Calculated properties

Formula, Space group, System, Theory, Remark, Energy relative to the P1 ordering with 71% unlike pairs [meV atom⁻¹]
GaAlSTeSe, P1, -, DFT (r2SCAN), -, 8.583
Ag2SnGeSi2P6, P1, "P1-type order, 57% pairs of dissimilar atoms", hybrid DFT (HSE06), doubtful: it includes the strain energy of another functional's geometry, 0.788